With SevenNet-l3i5 (machine-learned potential), we obtain for Au2AgIn (space group I4/mmm) a lowest optical-branch frequency at the BZ center (negative for an imaginary mode) of 53.43 cm^-1. Calculations on Zr6CoSe2 (space group P-62m) with SevenNet-l3i5 (machine-learned potential) yield a lowest optical-branch frequency at the BZ center (negative for an imaginary mode) of 67.70 cm^-1. Calculations on Ir5InAl4 (space group P4/mmm) with PET-OMAD-S (machine-learned potential) yield a lowest optical-branch frequency at the BZ center (negative for an imaginary mode) of 47.25 cm^-1. Calculations on Ir3WO8 (space group Immm) with MACE-MPA-0 (machine-learned potential) yield a lowest optical-branch frequency at the BZ center (negative for an imaginary mode) of 97.92 cm^-1. Calculations on BaAuZn2Si (space group I4mm) with DFT-PBEsol yield a lowest optical-branch frequency at the BZ center (negative for an imaginary mode) of 80.92 cm^-1. Calculations on LaZnPO (space group R-3m) with MACE-MPA-0 (machine-learned potential) yield a lowest optical-branch frequency at the BZ center (negative for an imaginary mode) of 71.41 cm^-1. Calculations on 4H-germanium carbide (-4.5% [0001] uniaxial strain) with r2SCAN+D3(BJ)-ATM yield a lowest optical-branch frequency at the BZ center (negative for an imaginary mode) of 122.5 cm^-1, a mean high-frequency relative permittivity of 7.389, a polarization-averaged long-wavelength refractive index of 2.718 and an optical anisotropy Δn (n_e − n_o) of -0.071. With PET-MAD-S 1.6 (machine-learned potential), we obtain for RuTi4Al5 (space group P4/mmm) a lowest optical-branch frequency at the BZ center (negative for an imaginary mode) of 73.96 cm^-1. With DFT-PBEsol, we obtain for layered lithium chromium oxide (space group R-3m) (-1.6% [0001] uniaxial strain) (remark: not the ground state) a lowest optical-branch frequency at the BZ center (negative for an imaginary mode) of 245.0 cm^-1. Calculations on C3H5AuClN (space group P21/m) (at 2 GPa) with MACE-MPA-0+D3(BJ) (machine-learned potential) yield a lowest optical-branch frequency at the BZ center (negative for an imaginary mode) of 30.42 cm^-1. With SevenNet-l3i5 (machine-learned potential), we obtain for Ni2Pd2SbAs (space group P4mm) a lowest optical-branch frequency at the BZ center (negative for an imaginary mode) of 35.17 cm^-1. Calculations on WRu2Zn (space group P4/mmm) with DFT-HSE06 yield a lowest optical-branch frequency at the BZ center (negative for an imaginary mode) of 108.7 cm^-1. With PET-OMAD-S (machine-learned potential), we obtain for Ta6W (space group R-3) a lowest optical-branch frequency at the BZ center (negative for an imaginary mode) of 77.53 cm^-1. With PET-OMat-S (machine-learned potential), we obtain for ZrV3C2N2 (space group P-6m2) a lowest optical-branch frequency at the BZ center (negative for an imaginary mode) of 126.6 cm^-1. Calculations on Ti3Rh (space group Cmcm) with PET-OMat-S (machine-learned potential) yield a lowest optical-branch frequency at the BZ center (negative for an imaginary mode) of 55.32 cm^-1. With PET-OMat-S (machine-learned potential), we obtain for Mg3Y4Ga (space group P4/mmm) a lowest optical-branch frequency at the BZ center (negative for an imaginary mode) of 64.65 cm^-1.